Computed values

Crystal & Symmetry & System & Method & Remark & Surface energy γ [J m⁻²] \\
\hline
Co$_{7}$Ta$_{6}$ mu phase(10$\bar{1}$1) & - & thickness t = 8.2 Å & MACE-MPA-0 (machine-learned potential) & - & 2.8 \\
Ru2PtNiAl4 & P4/mmm & (110) surface, 4.3 Å film & GGA-PBEsol & - & 2.2 \\
FeZn2 & I41/amd & (001) surface, 10.9 Å film & MACE-MPA-0 (machine-learned potential) & - & 1.6 \\
tetragonal Ca$_{4}$Se$_{5}$Y(1 0 0) & I4/m & thickness t = 9.2 Å & DFT-LDA & doubtful: it includes the strain energy of another functional's geometry & 0.8 \\